Calculated properties

1. Ga₃InP₂Sb₂ (Pm, monoclinic): vdW-DF3-opt2 (remark: doubtful: it includes the strain energy of another functional's geometry) heat of formation -0.14 eV per atom
2. AlScZnSe₃Te (P1, triclinic): r2SCAN heat of formation -1.07 eV per atom
3. Sn₅Cu (Cmmm, orthorhombic): r2SCAN heat of formation 0.27 eV per atom
4. TiHf₃C₂N₂ (P4mm, tetragonal): PBEsol heat of formation -1.44 eV per atom
5. W2IrNi (Pmm2): SevenNet-l3i5 (machine-learned potential) heat of formation -0.14 eV per atom
6. ZrYSb (P4/nmm, tetragonal): r2SCAN heat of formation -0.97 eV per atom
7. ZnMg₄Se₅ (R3m, rhombohedral): PET-MAD-S 1.6 (machine-learned potential) heat of formation -1.34 eV per atom
8. Ti3VC2Si2 (Pm): r2SCAN heat of formation -0.76 eV per atom
9. ZnCd5Te6 (R3): MACE-MPA-0+D3(BJ) (machine-learned potential) heat of formation -0.36 eV per atom
10. GaCu₂BTe₂Se₂ (C2, monoclinic): r2SCAN heat of formation -0.21 eV per atom
11. Fr2NbSeI3Cl2 (Cm): r2SCAN+D3(BJ)-ATM (remark: doubtful: it includes the strain energy of another functional's geometry) heat of formation -1.52 eV per atom
12. AsBi₄P (Cm, monoclinic): HSE06+D3(BJ) heat of formation 0.10 eV per atom
13. KZrPO5 (C2/c): r2SCAN+D3(BJ)-ATM (remark: doubtful: it includes the strain energy of another functional's geometry) heat of formation -2.96 eV per atom
14. SnCd (Pm3̄m, cubic): RPA@r2SCAN heat of formation 0.15 eV per atom
15. SnCuNi₂ (I4/mmm, tetragonal): PBEsol heat of formation -0.17 eV per atom
16. LaNi4Si (Cmmm): r2SCAN heat of formation -0.50 eV per atom
17. Pb₂VI₆ (C2/m, monoclinic): r2SCAN (remark: doubtful: it includes the strain energy of another functional's geometry) heat of formation -0.94 eV per atom
18. MgAgAsO4 (Cmcm): MS-B86bl (remark: doubtful: it includes the strain energy of another functional's geometry) heat of formation -1.34 eV per atom
19. NaGeCl3 (R3c): PET-OMat-S (machine-learned potential) heat of formation -1.39 eV per atom
20. Zn₃CdSSe₃ (P3m1, trigonal): PBEsol heat of formation -0.65 eV per atom
21. ScInK₂S₄ (P3̄m1, trigonal): vdW-DF-cx heat of formation -1.65 eV per atom
22. Al₄CuTi (Amm2, orthorhombic): LDA heat of formation -0.29 eV per atom
23. Mg₄Sr₂Ba₂SiGe₃ (I4mm, tetragonal): r2SCAN heat of formation -0.59 eV per atom
24. Al₅RhTi₂ (Cmmm, orthorhombic): optB88-vdW heat of formation -0.58 eV per atom
25. CaLi₄N₂ (R3̄m, rhombohedral): PBEsol heat of formation -0.34 eV per atom
26. Nb₂Se₅ (C2/c, monoclinic): MACE-MPA-0 (machine-learned potential) heat of formation -0.53 eV per atom
27. Ba₃SSe₂ (Immm, orthorhombic): SCAN (remark: doubtful: it includes the strain energy of another functional's geometry) heat of formation -2.38 eV per atom
28. VFe4AlPb2 (R-3m): PBEsol heat of formation 0.30 eV per atom
29. SnB₂O₃Br₂ (P31m, trigonal): SevenNet-l3i5 (machine-learned potential) (remark: doubtful: it includes the strain energy of another functional's geometry) heat of formation -1.38 eV per atom
30. Pd₂Ti₃ (I4/mmm, tetragonal): revTPSS heat of formation -0.39 eV per atom
31. Ag₂GeS₂Se (Cmc2₁, orthorhombic): PBEsol heat of formation -0.21 eV per atom
32. SnHfS₂Se₂ (Pm, monoclinic): r2SCAN+rVV10 heat of formation -1.06 eV per atom